Calculations on RbLiNbCl6 [P-31c] with r2SCAN+rVV10 shifted to the HSE06 gap yield a calculated onset–gap separation (E_onset − E_gap) of 0.01 eV, a direct absorption onset at α = 10 μm⁻¹ of 4.41 eV, a direct contribution to the absorption coefficient at 589 nm of 0.00 per μm and a maximum theoretical PV efficiency for a 0.5-micrometer-thick absorber (direct absorption only) of 8.7 %.
With r2SCAN+rVV10 shifted to the HSE06 gap, we obtain for Cs3NpS4 [Cmmm] a calculated onset–gap separation (E_onset − E_gap) of 0.26 eV, a direct absorption onset at α = 10 μm⁻¹ of 1.90 eV and a maximum theoretical PV efficiency for a 0.5-micrometer-thick absorber (direct absorption only) of 24.3 %.
With r2SCAN+rVV10 shifted to the HSE06 gap, we obtain for CrSeCl [P3m1] a calculated onset–gap separation (E_onset − E_gap) of 0.51 eV, a direct absorption onset at α = 10 μm⁻¹ of 3.10 eV, a direct contribution to the absorption coefficient at 589 nm of 0.00 per μm and a maximum theoretical PV efficiency for a 0.5-micrometer-thick absorber (direct absorption only) of 4.1 %.
Calculations on Li2Tl3MoF9 [P-3m1] with r2SCAN+U shifted to the HSE06 gap yield a calculated onset–gap separation (E_onset − E_gap) of 0.58 eV, a direct absorption onset at α = 10 μm⁻¹ of 5.19 eV, a direct contribution to the absorption coefficient at 589 nm of 0.00 per μm and a maximum theoretical PV efficiency for a 0.5-micrometer-thick absorber (direct absorption only) of 4.2 %.
Calculations on Sc2Pd2BiSb [Pm] with r2SCAN shifted to the HSE06 gap yield a calculated onset–gap separation (E_onset − E_gap) of 0.70 eV, a direct absorption onset at α = 10 μm⁻¹ of 1.18 eV, a direct contribution to the absorption coefficient at 589 nm of 38 per μm and a maximum theoretical PV efficiency for a 0.5-micrometer-thick absorber (direct absorption only) of 6.1 %.
Calculations on Cs6TiS4 [P63mc] with r2SCAN+rVV10 shifted to the HSE06 gap yield a calculated onset–gap separation (E_onset − E_gap) of 0.00 eV, a direct absorption onset at α = 10 μm⁻¹ of 0.79 eV, a direct contribution to the absorption coefficient at 589 nm of 6.1 per μm and a maximum theoretical PV efficiency for a 0.5-micrometer-thick absorber (direct absorption only) of 24.6 %.
With r2SCAN+rVV10 shifted to the HSE06 gap, we obtain for SrCaZnSbP [Cmc21] a calculated onset–gap separation (E_onset − E_gap) of 1.27 eV, a direct absorption onset at α = 10 μm⁻¹ of 2.33 eV, a direct contribution to the absorption coefficient at 589 nm of 5.5 per μm and a maximum theoretical PV efficiency for a 0.5-micrometer-thick absorber (direct absorption only) of 6.4 %.
With r2SCAN shifted to the HSE06 gap, we obtain for Li4Ba3Si2N6 [C2/m] a calculated onset–gap separation (E_onset − E_gap) of 0.07 eV, a direct absorption onset at α = 10 μm⁻¹ of 3.58 eV, a direct contribution to the absorption coefficient at 589 nm of 0.00 per μm and a maximum theoretical PV efficiency for a 0.5-micrometer-thick absorber (direct absorption only) of 7.4 %.
Calculations on Eu7H12Cl2 [P-6] with r2SCAN shifted to the HSE06 gap yield a calculated onset–gap separation (E_onset − E_gap) of 0.00 eV, a direct absorption onset at α = 10 μm⁻¹ of 2.48 eV, a direct contribution to the absorption coefficient at 589 nm of 0.00 per μm and a maximum theoretical PV efficiency for a 0.5-micrometer-thick absorber (direct absorption only) of 15.7 %.
Calculations on tetragonal BIT with r2SCAN shifted to the HSE06 gap with spin–orbit coupling yield a calculated onset–gap separation (E_onset − E_gap) of 1.11 eV, a direct absorption onset at α = 10 μm⁻¹ of 3.78 eV, a direct contribution to the absorption coefficient at 589 nm of 0.00 per μm and a maximum theoretical PV efficiency for a 0.5-micrometer-thick absorber (direct absorption only) of 1.2 %.
Calculations on C23H14O [P-1] with r2SCAN+rVV10 shifted to the HSE06 gap yield a calculated onset–gap separation (E_onset − E_gap) of 0.03 eV, a direct absorption onset at α = 10 μm⁻¹ of 2.52 eV, a direct contribution to the absorption coefficient at 589 nm of 0.00 per μm and a maximum theoretical PV efficiency for a 0.5-micrometer-thick absorber (direct absorption only) of 12.0 %.
With r2SCAN+U shifted to the HSE06 gap, we obtain for TlCrWO6 [P312] a calculated onset–gap separation (E_onset − E_gap) of 0.14 eV, a direct absorption onset at α = 10 μm⁻¹ of 2.94 eV, a direct contribution to the absorption coefficient at 589 nm of 0.00 per μm and a maximum theoretical PV efficiency for a 0.5-micrometer-thick absorber (direct absorption only) of 15.6 %.
Calculations on Ag2Sc2US6 [C2/m] with r2SCAN shifted to the HSE06 gap yield a calculated onset–gap separation (E_onset − E_gap) of 0.16 eV, a direct absorption onset at α = 10 μm⁻¹ of 3.58 eV, a direct contribution to the absorption coefficient at 589 nm of 0.00 per μm and a maximum theoretical PV efficiency for a 0.5-micrometer-thick absorber (direct absorption only) of 9.4 %.
Calculations on BaAg2S2 [P-3m1] with r2SCAN shifted to the HSE06 gap yield a calculated onset–gap separation (E_onset − E_gap) of 0.05 eV, a direct absorption onset at α = 10 μm⁻¹ of 3.30 eV, a direct contribution to the absorption coefficient at 589 nm of 1.9 per μm and a maximum theoretical PV efficiency for a 0.5-micrometer-thick absorber (direct absorption only) of 21.5 %.
Calculations on InCrBr3 [P21/c] with r2SCAN+U+rVV10 shifted to the HSE06 gap yield a calculated onset–gap separation (E_onset − E_gap) of 0.02 eV, a direct absorption onset at α = 10 μm⁻¹ of 4.16 eV, a direct contribution to the absorption coefficient at 589 nm of 0.00 per μm and a maximum theoretical PV efficiency for a 0.5-micrometer-thick absorber (direct absorption only) of 12.7 %.
Calculations on Ba4SrTe5 [I4/mmm] with r2SCAN+rVV10 shifted to the HSE06 gap yield a calculated onset–gap separation (E_onset − E_gap) of 0.40 eV, a direct absorption onset at α = 10 μm⁻¹ of 2.94 eV, a direct contribution to the absorption coefficient at 589 nm of 0.00 per μm and a maximum theoretical PV efficiency for a 0.5-micrometer-thick absorber (direct absorption only) of 8.0 %.